DFT results

We ran r2SCAN ΔSCF on a Be atom occupying a Ga lattice site neighboring a P atom occupying a N lattice site in gallium(III) nitride (charge +1, atom: Be with 3 N at 1.68 to 1.73 Å and 1 P at 2.14 Å, part of the defect) (remark: such values missed their lab check, which had only other elements; functionals differ on Be's initial-state shifts) and found that its initial-state term of ΔEB(Be 1s) (reference: Be on the Ga site, defect charge -1) is 0.73 eV and its final-state contribution to the Be 1s core-level shift relative to Be on the Ga site in charge state -1 is -0.05 eV. When a Si atom occupying an Al lattice site neighboring the O vacancy in theta-aluminum oxide (charge 0, spin 1/2, on the Al site with 4 O at a mean 1.77 Å and the O site with 3 Al at a mean 1.79 Å, about C1 symmetry, nucleus: O with 4 Al at 1.79 to 2.01 Å, 2.01 Å from the atom with the most spin) is calculated with HSE06 hybrid DFT, the ¹⁷O A-tensor eigenvalue of smallest magnitude is -46.2 MHz, the principal component of A(¹⁷O) with the second-largest magnitude is -46.4 MHz, the ¹⁷O principal hyperfine coupling constant (largest in magnitude) is -62.2 MHz and the A_iso^core(¹⁷O) is 3.37 MHz.